Computed values

- cubic TiC(100) on top of cubic GaP(110): r2SCAN+rVV10 (remark: this method failed a lab check: work of separation) work of interfacial separation 1.11 J m-2
- trigonal PtSe2(0001) on top of cubic BAs(110): r2SCAN+rVV10 (remark: this method failed a lab check: work of separation) work of interfacial separation 0.343 J m-2